DFT results

Within r2SCAN+rVV10, MgCp2 adsorbed on α-quartz SiO2(0001) with 9.7 geminal silanols per nm² (non-dissociative adsorption, θ = 0.70 nm⁻²) is found to have an adsorbate charge state from Bader charge analysis (net charge, electron gain negative) of 0.02 e and an adsorbate-induced shift of the vacuum level of 0.04 eV.